Simulation summary

DFT (PBEsol) predicts that the Pd solute atom at the (100) surface of copper (#225) (surface: vicinal (9 -1 1), unreconstructed, step direction: [011], terrace width: 11.4 Å, coverage: 1 Pd per 7.6 Å of step, site: step-attached adatom) (remark: converged only to about 0.04 eV) has a ΔΦ relative to the clean surface of -0.05 eV.